EuI2 (space group Pbca), (001) surface, 8.1 Å film; DFT-PBEsol; electron affinity 2.2 eV
TaIrCo (space group P63/mmc), (10-10) surface, 3.7 Å film; vdW-DF-cx; work function 4.2 eV
orthorhombic Na$_{2}$PtS$_{2}$ (sodium platinum sulfide) (space group Immm, orthorhombic); DFT (r2SCAN); volume 20 Å³/atom
Sc3Sb2Te, (010) film, about 12 Å thick ({110} on the underlying cubic axes), with Nb for the outermost Sb; optB88-vdW; work function 3.8 eV
rhombohedral intermetallic Sc$_{4}$Ag$_{2}$CuAl (space group R$\bar{3}$m, rhombohedral), (11$\bar{2}$0) surface, 7.1-Å-thick slab; HISS; work function 3.7 eV
monoclinic intermetallic Mg$_{5}$In$_{2}$Sn$_{2}$ (space group C2/m, monoclinic), (001) surface, 18.5-Å-thick slab; r2SCAN+SOC (remark: doubtful: it includes the strain energy of another functional's geometry); surface energy 0.6 J/m2
cubic Ba$_{2}$CaRuO$_{6}$ (barium calcium ruthenium oxide) (space group Fm$\bar{3}$m, cubic), (110) surface, 8.8-Å-thick slab; hybrid DFT (HSE06) (remark: not the ground state; doubtful: the run may have ended in a false, metastable or unconverged electronic or spin state); work function 4.9 eV
monoclinic Gd$_{2}$Ge$_{2}$O$_{7}$ (space group C2/m, monoclinic); SCAN+rVV10; computed band gap 4.1 eV